* Br<sub>2</sub> on an a-Al<sub>2</sub>O<sub>3</sub> surface with an OH density of 7.2 nm⁻², molecularly adsorbed at 0.90 per nm²: rev-vdW-DF2//r2SCAN+rVV10 (remark: not checked against measurements; one small patch, and a learned potential made the glass; the surface is metastable, as it has a lower form; a bond of the surface opens) adsorption energy (negative if bound) -0.90 eV
* Ti5Si3 (P63/mcm), Li on Si's site, rich limits set by the pure elements or spontaneous vacancies, ignoring other compounds: RPBE on r2SCAN geometries (remark: not checked against measurements) solution energy (Ti-rich, Li from bulk Li) 1.32 eV, solution energy (Si-rich, Li from bulk Li) 3.32 eV
* gaseous Nb(NMe2), name: (dimethylamido)niobium: ωB97M-V//ωB97X-D3(BJ) ground-state spin multiplicity 5
* perovskite SrTiO3 with 1 Zr for Ti in 4 formula units, (111) film at -2% biaxial strain, space group P1, pseudocubic axes a ≤ b ≤ c: DFT-LDA (remark: not checked against measurements; for one orientation of the dopants) lattice constant a 3.856 Å, lattice constant b 3.873 Å, lattice constant c 3.902 Å, volume per formula unit 58.23 Å³, mean bond angle at the anions that join octahedra 164.6 degrees, largest deviation of a cell angle from 90° 1.7 degrees
* the gas-phase dissociative ionization e⁻ + iPrCpH → iPrCp⁺ (rearranged) + H + 2 e⁻, parent molecule: 1-isopropylcyclopentadiene: PBE0-D3(BJ)//ωB97X-D3(BJ) thermochemical threshold energy at 0 K 10.27 eV
* a 6-atom Al cluster on bare β-Si3N4(0001), lowest form found, unreacted with the surface: r2SCAN+rVV10 (remark: this method missed its lab check; the surface is metastable, as it has a lower form; the flat form isn't level) energy per atom relative to the bulk metal -0.78 eV, binding energy per atom against free atoms (positive if bound) 4.52 eV, energy to split into adsorbed clusters of 4 and 2 atoms 0.27 eV, energy to split into adsorbed clusters of 3 and 3 atoms -1.23 eV
* NaLuPd<sub>6</sub>O<sub>8</sub> (Pm-3, no. 200), at the r2SCAN equilibrium geometry: r2SCAN + Boltzmann transport with a constant mean free path (remark: this method missed its lab check; it has a gap, or nearly one, in some functional, so may be no metal; the bands' parts of the mean Hall coefficient nearly cancel, so unequal scattering could change even its sign) apparent carrier density from the size of the mean Hall coefficient at 295 K 0.590 ×10²² cm⁻³, Hall mobility at 295 K per nm of mean free path 1.19 cm²/(V s)
* amorphous InGaZnO4, O atom (neighbours Ga at 1.89 Å (which has 5 O), Zn at 1.99 Å (4 O), Zn at 2.06 Å (4 O), Ga at 2.10 Å (5 O); 2.58 Å from the defect) at an O vacancy holding two H (charge +1; as two H on metals; the missing O was bonded to 2 In, 1 Ga and 1 Zn; nearest metals Ga at 2.1 Å, In at 2.2 Å, Zn at 2.3 Å, In at 2.5 Å and Zn at 3.2 Å): r²SCAN (remark: a learned potential made the glass; the structure isn't a minimum in HSE06; this form is never the stable one in HSE06) net s spin on the atom (in its PAW sphere) 0.003 electrons, net p spin on the atom (in its PAW sphere) 0.078 electrons